Simulation summary

- Zn₂GeSiAs₄ (I-42m): DFT-r2SCAN rms displacement along one axis at 298 K (Zn) 0.102 Å, rms displacement along one axis at 298 K (Ge) 0.086 Å, rms displacement along one axis at 298 K (Si) 0.085 Å, rms displacement along one axis at 298 K (As) 0.086 Å
- CuIn₂PS₂ (I-4m2): DFT-r2SCAN rms displacement along one axis at 298 K (Cu) 0.136 Å, rms displacement along one axis at 298 K (In) 0.102 Å, rms displacement along one axis at 298 K (P) 0.098 Å, rms displacement along one axis at 298 K (S) 0.097 Å
- filled Re3B-type V₃PN: DFT-r2SCAN rms displacement along one axis at 298 K (V) 0.066 Å, rms displacement along one axis at 298 K (P) 0.063 Å, rms displacement along one axis at 298 K (N) 0.064 Å
- Ba₂CaCr₂O₆ (I4/mmm): r2SCAN+U rms displacement along one axis at 298 K (Ba) 0.073 Å, rms displacement along one axis at 298 K (Ca) 0.077 Å, rms displacement along one axis at 298 K (Cr) 0.062 Å, rms displacement along one axis at 298 K (O) 0.083 Å
- Be2SeS (I-42d): DFT-r2SCAN rms displacement along one axis at 298 K (Be) 0.087 Å, rms displacement along one axis at 298 K (Se) 0.071 Å, rms displacement along one axis at 298 K (S) 0.072 Å
- groatite (NaCaMn₂(HPO₄)₂(PO₄)): r2SCAN+U rms displacement along one axis at 298 K (Na) 0.143 Å, rms displacement along one axis at 298 K (Ca) 0.092 Å, rms displacement along one axis at 298 K (Mn) 0.083 Å, rms displacement along one axis at 298 K (H) 0.144 Å, rms displacement along one axis at 298 K (P) 0.073 Å, rms displacement along one axis at 298 K (O) 0.098 Å
- La₂O (P4/mmm): DFT-r2SCAN rms displacement along one axis at 298 K (La) 0.104 Å, rms displacement along one axis at 298 K (O) 0.105 Å
- monoclinic InSe: r2SCAN+rVV10 rms displacement along one axis at 298 K (In) 0.125 Å, rms displacement along one axis at 298 K (Se) 0.116 Å
- MgZnSe2 (Pmc21): r2SCAN+rVV10 rms displacement along one axis at 298 K (Mg) 0.124 Å, rms displacement along one axis at 298 K (Zn) 0.124 Å, rms displacement along one axis at 298 K (Se) 0.111 Å
- SrZn₂F₆ (P-31m): DFT-r2SCAN rms displacement along one axis at 298 K (Sr) 0.103 Å, rms displacement along one axis at 298 K (Zn) 0.101 Å, rms displacement along one axis at 298 K (F) 0.131 Å
- orthorhombic OsB₂ (Pmmn): DFT-r2SCAN rms displacement along one axis at 298 K (Os) 0.047 Å, rms displacement along one axis at 298 K (B) 0.060 Å
- Cu6CrO8 (Pm-3): r2SCAN+U rms displacement along one axis at 298 K (Cu) 0.073 Å, rms displacement along one axis at 298 K (Cr) 0.069 Å, rms displacement along one axis at 298 K (O) 0.081 Å